Simulation summary

Formula, Case, Theory, Remark, Result
Me-amd* + CH₃OH* → HMe-amd* + CH₃O* on the Ru(101̄1) surface, "HMe-amd: N,N'-dimethylacetamidine, Me-amd: N,N'-dimethylacetamidinate", harmonic transition-state theory on RPBE//rev-vdW-DF2, -, "log10 k_fwd (s⁻¹ per site, unit coverages) at 200 °C 7.0; log10 k_fwd (s⁻¹ per site, unit coverages) at 300 °C 7.9; log10 k_fwd (s⁻¹ per site, unit coverages) at 400 °C 8.4; 300 °C reverse rate constant per site at unit coverages, log10(k/s⁻¹) 6.3"
elementary step Al(C₂H₅)(CH₃)* + * → Al(CH₃)* + C₂H₅* on Al-terminated Al₃Ti(110), -, harmonic transition-state theory on RPBE//rev-vdW-DF2, "no saddle, as the path falls straight to the products", "log10 of the rate constant of the forward reaction in s⁻¹ at 200 °C 11.3; log10 of the rate constant of the forward reaction in s⁻¹ at 300 °C 11.4; log10 of the rate constant of the forward reaction in s⁻¹ at 400 °C 11.5; 300 °C reverse rate constant per site at unit coverages, log10(k/s⁻¹) 10.1"
the reaction MoOI2* → MoI2* + O* on Mo(111), -, harmonic transition-state theory on r2SCAN+rVV10//rev-vdW-DF2, the same calculation in rev-vdW-DF2 missed its lab check on barriers; a bond is so stretched that an adsorbate may be little more than its pieces, log10 of the rate constant of the forward reaction in s⁻¹ at 200 °C 4.8; log10 of the rate constant of the forward reaction in s⁻¹ at 300 °C 6.2; log10 of the rate constant of the forward reaction in s⁻¹ at 400 °C 7.3
reaction Rh(C2H4)2(Cp)* + H* → Rh(C2H4)2* + CpH* on Rh(111), -, harmonic transition-state theory on rev-vdW-DF2, "this method missed its lab check on barriers; only an estimate, as no saddle converged", "log10 k_fwd (s⁻¹ per site, unit coverages) at 200 °C 3.9; log10 k_fwd (s⁻¹ per site, unit coverages) at 300 °C 5.5; log10 k_fwd (s⁻¹ per site, unit coverages) at 400 °C 6.7; 300 °C reverse rate constant per site at unit coverages, log10(k/s⁻¹) -4.9"
"Ir(C₂H₄)–acac bond cleavage in Ir(C₂H₄)(acac)*, leaving Ir(C₂H₄)* and acac*, on Ir(211)", acac: acetylacetonate, harmonic transition-state theory on RPBE//rev-vdW-DF2, -, "log10 of the rate constant of the forward reaction in s⁻¹ at 200 °C 9.7; log10 of the rate constant of the forward reaction in s⁻¹ at 300 °C 10.2; log10 of the rate constant of the forward reaction in s⁻¹ at 400 °C 10.5; 300 °C reverse rate constant per site at unit coverages, log10(k/s⁻¹) 2.2"
splitting of W(C₂H₄)Cl₄* into co-products WCl₄* and C₂H₄* on the (110) face of tungsten, -, harmonic transition-state theory on optB88-vdW//rev-vdW-DF2, the same calculation in rev-vdW-DF2 missed its lab check on barriers, "log10 of the rate constant of the forward reaction in s⁻¹ at 200 °C 6.7; log10 of the rate constant of the forward reaction in s⁻¹ at 300 °C 7.8; log10 of the rate constant of the forward reaction in s⁻¹ at 400 °C 8.6; 300 °C reverse rate constant per site at unit coverages, log10(k/s⁻¹) 3.9"
SiBrCl* → SiCl* + Br* on the Si-terminated TaSi₂(101̄2) surface, -, harmonic transition-state theory on r2SCAN+rVV10//rev-vdW-DF2, the same calculation in rev-vdW-DF2 missed its lab check on barriers, "log10 of the rate constant of the forward reaction in s⁻¹ at 200 °C 10.8; log10 of the rate constant of the forward reaction in s⁻¹ at 300 °C 11.1; log10 of the rate constant of the forward reaction in s⁻¹ at 400 °C 11.3; 300 °C reverse rate constant per site at unit coverages, log10(k/s⁻¹) 3.3"
decomposition of CH₂CCHC(CH₂)O* to CH₂C(O)CHCCH* and H* on the Sc/Si-terminated (010) surface of ScSi indexed with c < a < b, -, harmonic transition-state theory on rev-vdW-DF2, this method missed its lab check on barriers, "log10 of the rate constant of the forward reaction in s⁻¹ at 200 °C 2.5; log10 of the rate constant of the forward reaction in s⁻¹ at 300 °C 4.2; log10 of the rate constant of the forward reaction in s⁻¹ at 400 °C 5.5; 300 °C reverse rate constant per site at unit coverages, log10(k/s⁻¹) 3.7"
reaction Co(EtCp)2* + O* → Co(cyclo[C(CHCH3)CHCHCHCH])(EtCp)* + OH* on Co(0001), -, harmonic transition-state theory on r2SCAN+rVV10//rev-vdW-DF2, "the same calculation in rev-vdW-DF2 missed its lab check on barriers; no saddle, and the path may rise further", "log10 k_fwd (s⁻¹ per site, unit coverages) at 200 °C 5.6; log10 k_fwd (s⁻¹ per site, unit coverages) at 300 °C 6.8; log10 k_fwd (s⁻¹ per site, unit coverages) at 400 °C 7.7"
the reaction AlH3* + NiCl2* → AlH3Cl* + NiCl* on Al/Ni-terminated NiAl(110), -, harmonic transition-state theory on RPBE//rev-vdW-DF2, "the saddle has no imaginary mode on a rigid slab; close to its periodic image, so may depend on the cell's size; the saddle is only one stage's, and another may be higher; DFT didn't follow the whole path", "log10 k_fwd (s⁻¹ per site, unit coverages) at 200 °C 10.2; log10 k_fwd (s⁻¹ per site, unit coverages) at 300 °C 10.8; log10 k_fwd (s⁻¹ per site, unit coverages) at 400 °C 11.1; 300 °C reverse rate constant per site at unit coverages, log10(k/s⁻¹) 6.1"
the reaction BN* → B* + N* on Si-terminated PtSi(011) (axes b < a < c), -, harmonic transition-state theory on r2SCAN+rVV10//rev-vdW-DF2, "the same calculation in rev-vdW-DF2 missed its lab check on barriers; the surface itself rearranges; the barrier may be far too high, as the path may not begin at the reactant's lowest pose", log10 of the rate constant of the forward reaction in s⁻¹ at 200 °C -16.1; log10 of the rate constant of the forward reaction in s⁻¹ at 300 °C -11.1; log10 of the rate constant of the forward reaction in s⁻¹ at 400 °C -7.5
elementary step CH₃N(C)CH₃* + * → CH₃N(C)CH₂* + H* on Cu(111), -, harmonic transition-state theory on optB88-vdW//rev-vdW-DF2, the same calculation in rev-vdW-DF2 missed its lab check on barriers, "log10 of the rate constant of the forward reaction in s⁻¹ at 200 °C -4.1; log10 of the rate constant of the forward reaction in s⁻¹ at 300 °C -1.3; log10 of the rate constant of the forward reaction in s⁻¹ at 400 °C 0.7; 300 °C reverse rate constant per site at unit coverages, log10(k/s⁻¹) 8.4"
Al(C₂H₅)₃* + TiCl₄* -> Al(C₂H₅)₃Cl* + TiCl₃* on γ-TiAl(110) with Al termination, -, harmonic transition-state theory on rev-vdW-DF2, this method missed its lab check on barriers, "log10 k_fwd (s⁻¹ per site, unit coverages) at 200 °C 2.1; log10 k_fwd (s⁻¹ per site, unit coverages) at 300 °C 4.1; log10 k_fwd (s⁻¹ per site, unit coverages) at 400 °C 5.5; 300 °C reverse rate constant per site at unit coverages, log10(k/s⁻¹) 6.5"
reaction TaN* → Ta* + N* on N-terminated ε-TaN(10-11), -, harmonic transition-state theory on optB88-vdW//rev-vdW-DF2, "the same calculation in rev-vdW-DF2 missed its lab check on barriers; the barrier may be far too high, as the path may not begin at the reactant's lowest pose", "log10 of the rate constant of the forward reaction in s⁻¹ at 200 °C -4.8; log10 of the rate constant of the forward reaction in s⁻¹ at 300 °C -1.7; log10 of the rate constant of the forward reaction in s⁻¹ at 400 °C 0.5; 300 °C reverse rate constant per site at unit coverages, log10(k/s⁻¹) 9.4"
reaction Ti(N(CH3)2)(NH2)(Cp)* → Ti(N(CH3)2)Cp(NH)* + H* on N/Ti-terminated TiN(100), -, harmonic transition-state theory on r2SCAN+rVV10//rev-vdW-DF2, the same calculation in rev-vdW-DF2 missed its lab check on barriers, "log10 of the rate constant of the forward reaction in s⁻¹ at 200 °C 3.8; log10 of the rate constant of the forward reaction in s⁻¹ at 300 °C 5.3; log10 of the rate constant of the forward reaction in s⁻¹ at 400 °C 6.4; 300 °C reverse rate constant per site at unit coverages, log10(k/s⁻¹) 5.7"
the reaction NH2* → NH* + H* on Mo/Si-terminated tetragonal MoSi2(110), -, harmonic transition-state theory on optB88-vdW//rev-vdW-DF2, the same calculation in rev-vdW-DF2 missed its lab check on barriers; a much lower path may exist, "log10 of the rate constant of the forward reaction in s⁻¹ at 200 °C 2.2; log10 of the rate constant of the forward reaction in s⁻¹ at 300 °C 4.2; log10 of the rate constant of the forward reaction in s⁻¹ at 400 °C 5.5; 300 °C reverse rate constant per site at unit coverages, log10(k/s⁻¹) -0.3"